Calculations on a C atom (in a molecule with no bond to the surface; bonded to 3 H and C; one of 12 alike) of intact adsorbed Hf(OtBu)4 on hydroxylated α-Al2O3(0001), with 15.3 bridging OH per nm² (coverage 0.73 per nm²) with r2SCAN+rVV10 yield a shortest bond length C-H of 1.09 Å, a longest bond length C-H of 1.10 Å, a bond length C-C of 1.53 Å and a height above the adsorbate-free surface's top heavy atom of 3.2 Å. With r2SCAN+rVV10, we obtain for a C atom (in C2H5Cl3W; bonded to 2 H, C and W) of the adsorbed product of the step O-WCl4* + BEt3 → O-WEtCl3* + BEt2Cl (earlier: WCl5 binds at O-H and loses Cl as HCl) on hydroxylated α-cristobalite SiO<sub>2</sub>(101) (single silanols, 4.9 OH/nm²) (θ = 0.61 nm⁻²) (remark: the product may have lower forms) a shortest bond length C-H of 1.09 Å, a longest bond length C-H of 1.10 Å, a bond length C-C of 1.53 Å, a bond length C-W of 2.09 Å and a height above the adsorbate-free surface's top heavy atom of 2.6 Å. With r2SCAN+rVV10, we obtain for a C atom (in a molecule with no bond to the surface; bonded to 3 H and Al; one of 2 alike) of intact adsorbed AlMe2(OiPr) on H/Ru(0001) (1 ML, fcc hollow) (θ = 0.99 nm⁻²) (remark: at best metastable, as a reacted form is lower) a shortest bond length C-H of 1.09 Å, a longest bond length C-H of 1.10 Å, a bond length C-Al of 1.95 Å and a height above the adsorbate-free surface's top heavy atom of 3.8 Å. Calculations on a C atom (in C5H14NOSn; bonded to 3 H and N; one of 2 alike) of the adsorbed product of the step O-Sn(iPr)(NMe2)2* + H2O → O-Sn(iPr)(NMe2)(OH)* + HNMe2 (earlier: Sn(iPr)(NMe2)3 binds at O-H and loses NMe2 as HNMe2) on hydroxylated wz-ZnO(0001) (5.6 μ-OH nm⁻²) (θ = 0.92 nm⁻²) with r2SCAN+rVV10 (remark: the slab has an unscreened polarization field; the product may have lower forms) yield a shortest bond length C-H of 1.09 Å, a longest bond length C-H of 1.10 Å, a bond length C-N of 1.47 Å and a height above the adsorbate-free surface's top heavy atom of 1.6 Å. With r2SCAN+rVV10, we obtain for a C atom (bonded to 2 H and C, and to Si of the surface) of intact adsorbed C2H4 on clean β-Si<sub>3</sub>N<sub>4</sub>(0001) surface (θ = 0.67 nm⁻²) (remark: the surface is metastable, as it has a lower form) a shortest bond length C-H of 1.09 Å, a longest bond length C-H of 1.10 Å, a bond length C-C of 1.53 Å, a bond length C-Si (to the surface) of 1.89 Å and a height above the adsorbate-free surface's top heavy atom of 1.3 Å. With r2SCAN+rVV10, we obtain for a C atom (bonded to 2 H and 2 C, and to W of the surface) of intact adsorbed butanal on adsorbate-free W(110) (θ = 0.88 nm⁻²) a shortest bond length C-H of 1.09 Å, a longest bond length C-H of 1.16 Å, a shortest bond length C-C of 1.51 Å, a longest bond length C-C of 1.53 Å, a bond length C-W (to the surface) of 2.60 Å and a height above the adsorbate-free surface's top heavy atom of 2.6 Å. With r2SCAN+rVV10, we obtain for a C atom (in C2H5Zn; bonded to 3 H and C) of the adsorbed product of the step ZnEt2 → ZnEt* + Et* on bare AlN(10-10) (coverage 1.08 per nm²) (remark: the product may have lower forms) a shortest bond length C-H of 1.09 Å, a longest bond length C-H of 1.11 Å, a bond length C-C of 1.54 Å and a height above the adsorbate-free surface's top heavy atom of 2.5 Å. Calculations on a C atom (bonded to 2 H, N and C; one of 2 alike) of intact adsorbed HNEt2 on amorphous HfO<sub>2</sub> bearing 6.7 OH groups per square nanometer (θ = 0.84 nm⁻²) with r2SCAN+rVV10 (remark: one small patch, and a learned potential made the glass) yield a shortest bond length C-H of 1.09 Å, a longest bond length C-H of 1.10 Å, a bond length C-N of 1.48 Å, a bond length C-C of 1.52 Å and a height above the adsorbate-free surface's top heavy atom of -1.3 Å. With r2SCAN+rVV10, we obtain for a C atom (in C4H12HfN2; bonded to 3 H and N; one of 4 alike) of the adsorbed product of the step Hf(NMe2)3* → Hf(NMe2)2* + NMe2* (earlier: Hf(NMe2)4 dissociates at its bond to NMe2) on clean (-111) face of ZrO<sub>2</sub> in the monoclinic phase (θ = 0.75 nm⁻²) (remark: the product may have lower forms) a shortest bond length C-H of 1.09 Å, a longest bond length C-H of 1.10 Å, a bond length C-N of 1.47 Å and a height above the adsorbate-free surface's top heavy atom of 2.0 Å. Calculations on a C atom (in C2H6Al; bonded to 3 H and Al; one of 2 alike) of the adsorbed product of the step O-H* + AlMe3 → O-AlMe2* + CH4 on (OH + H)/Ge(100)-(2×1) (one pair per dimer, all OH on one side of the row) (θ = 0.78 nm⁻²) with r2SCAN+rVV10 (remark: the product may have lower forms) yield a shortest bond length C-H of 1.09 Å, a longest bond length C-H of 1.10 Å, a bond length C-Al of 1.96 Å and a height above the adsorbate-free surface's top heavy atom of 2.6 Å. With r2SCAN+rVV10, we obtain for a C atom (in C6H18N3O3Ti; bonded to 3 H and N; one of 5 alike) of the adsorbed product of the step O-Ti(NMe2)3* + O3 → O-Ti(NMe2)2(NMeCH2-OOOH)* (earlier: Ti(NMe2)4 binds at O-H and loses NMe2 as HNMe2) on hydroxylated anatase TiO<sub>2</sub>(001) slab with 4.7 terminally bound OH per nm² of surface (θ = 0.78 nm⁻²) (remark: the real surface's full reconstruction is left out; the product may have lower forms) a shortest bond length C-H of 1.09 Å, a longest bond length C-H of 1.10 Å, a bond length C-N of 1.45 Å and a height above the adsorbate-free surface's top heavy atom of 3.6 Å. Calculations on a C atom (in C6H18N3Sn; bonded to 3 H and N; one of 6 alike) of reacted Sn(NMe2)4 (split into C6H18N3Sn (on Ta) and C2H6N (on Ta)) on structurally distorted (100)-oriented cubic TaN with a bare surface (θ = 0.65 nm⁻²) with r2SCAN+rVV10 (remark: the thin slab distorts; the surface is metastable, as it has a lower form; other products may be lower) yield a shortest bond length C-H of 1.09 Å, a longest bond length C-H of 1.10 Å, a bond length C-N of 1.48 Å and a height above the adsorbate-free surface's top heavy atom of 2.3 Å. Calculations on a C atom (in C2H5; bonded to 3 H and C) of the adsorbed product of the step GaEt3 → GaEt2* + Et* on clean TiN(100) surface (θ = 0.86 nm⁻²) with r2SCAN+rVV10 (remark: the product may have lower forms) yield a shortest bond length C-H of 1.09 Å, a longest bond length C-H of 1.11 Å, a bond length C-C of 1.52 Å and a height above the adsorbate-free surface's top heavy atom of 2.7 Å.